{"formula": "CaY3Si8", "sg": "P-4m2", "case": "neutral Si vacancy (site 1 of 4), 24-atom cell", "xc": "HSE06", "electronic DOS in a window of about ±0.4 eV centered on the Fermi energy [states/eV per atom]": 0.268}
{"formula": "Rb2ZrBr6", "sg": "Fm-3m", "case": "(111) surface, 12.3 Å film", "xc": "HSE06", "mean nearest-neighbour (NN) spacing [angstrom]": 2.863, "film thickness t from the outermost nuclear positions [angstrom]": 9.337, "shortest interatomic contact [angstrom]": 2.607}
{"formula": "AlPdMg5", "sg": "P4/mmm", "xc": "r2SCAN", "lattice parameter along the a axis [angstrom]": 4.511, "cell parameter along the c axis [angstrom]": 7.000}
{"formula": "Rh2SrO6", "sg": "P-31m", "xc": "PBEsol", "net magnetization [μB per atom]": 0.13}